Computed values

When Ag1 Cs1 Np1 Se3 in Cmcm, No. 63 is calculated with r²SCAN+rVV10, the distance to the convex hull is 0.0 meV/atom, the energy of cohesion is 4.18 eV atom⁻¹, the theoretical density is 6.63 g/cm³ and the DFT+SOC formation energy is -1.342 eV atom⁻¹. We ran DFT (r2SCAN) on D03 YMg3 in Fm-3m and found that its imaginary dielectric function ε_2 (interband only) at 0.5 eV is 6.3, its imaginary dielectric function ε_2 (interband only) at 0.75 eV is 14, its imaginary dielectric function ε_2 (interband only) at 1 eV is 34, its imaginary dielectric function ε_2 (interband only) at 1.25 eV is 44, its imaginary dielectric function ε_2 (interband only) at 1.5 eV is 25 and its imaginary dielectric function ε_2 (interband only) at 2 eV is 20. When Sc5Te in P4/mmm is calculated with DFT (r2SCAN), the average Te Bader charge is -1.60 e. We ran DFT (r2SCAN) on Ba3 O9 Ti1 W1 Zn1 in P63mc, No. 186 and found that its magnitude of the Ti quadrupole coupling constant is 13.1 MHz, its highest NQR transition frequency for Ti is 2.81 MHz, its V_zz(W) is -0.04 ×10²¹ V/m² and its asymmetry parameter of the electric field gradient at W is 0.00.